DFT results

Within r²SCAN+D3(BJ), a lead-for-vanadium substitution in 1T-vanadium(IV) selenide (space group P-3m1, trigonal) (with 25% lead) is found to have a density of states within about 0.4 eV of the Fermi level of 0.554 states/eV per atom, a spin polarisation near the Fermi level of 39.60 %, a net spin moment of the cell of 3.796 μB and a largest spin moment on one atom of 1.593 μB.